First-principles data

* orthorhombic CuCNH₂S₂ (P2₁2₁2₁, #19): DFT (r2SCAN) static dielectric constant κ 7
* Cs3SbO3 (P213): r2SCAN and r2SCAN+rVV10 static dielectric constant κ 8
* monoclinic Ca₂HfWO₆ (P2₁/c, #14): r2SCAN+U and HSE06 static dielectric constant κ 21
* SrMgSn(PO4)2 (P-1): DFT (r2SCAN) static dielectric constant κ 9